With r2SCAN+rVV10, we obtain for the band of the antisymmetric C-H stretch of CH3 bonded to N (the 3rd highest in wavenumber of 3 such; 2 modes per cell) at the reacting site after the step O-H* + O-Hf(C5H5)(NMe2)2* → (O)2Hf(C5H5)(NMe2)* + HNMe2 (earlier: HfCp(NMe2)3 binds at O-H and loses NMe2 as HNMe2) on amorphous SiO2 with 4.1 OH per nm² (1.5 nm² cell) (remark: such values missed their lab check in r2SCAN+rVV10; one small patch, and a learned potential made the glass; the product may have lower forms) an intensity-weighted ⟨ν̃_harm⟩ of 3013 cm-1, an anharmonic wavenumber estimated from a Morse potential of 2883 cm-1 and a vibrational wavenumber in the harmonic approximation with hydrogen exchanged for deuterium of 2228 cm-1. With RPBE at r2SCAN's lattice, we obtain for the O interstitial complexed with substitutional Al in elemental silicon-I (charge -1, C1 but nearly Cs symmetry, local vibrational mode: the 2nd highest of 2) a harmonic vibrational frequency (64-site supercell, single k-point) of 598 cm-1.